Simulation summary

* UPtSn (P-62m), +1.5% axial strain along [1-100] at fixed cross-section: HISS calculated band gap 0.0 eV
* MgY2Ni4Ge3 (P-4m2): PET-OMat-S (machine-learned potential) (remark: without LO-TO splitting) highest zone-center phonon frequency 316 cm⁻¹
* CoFe (Pmma): DFT-HSE06 (remark: not the ground state) calculated band gap 0.0 eV [expt.: CoFe (phase not stated): band gap 0 eV (metallic, no gap)]
* LaScAl2O6 (P4/mmm): SevenNet-0 (machine-learned potential) formation energy -3.1 eV per atom